DFT results

| compound | case | theory | remark | segregation energy of the most favorable segregation site, with respect to an interstitial site in bulk HfO2 (negative for binding) [eV] |
|---|---|---|---|---|
| interstitial H at the (101) twin boundary in monoclinic HfO2 | charge -1, one solute atom per 0.82 nm² | PBEsol | not checked against measurements; no finite-size charge correction | -0.39 |